DFT results

crystal; symmetry; theory; lowest Γ-point phonon frequency excluding acoustic modes (imaginary reported as negative) [cm-1]
SrAg2Se2; I4/mmm; N12; 64.54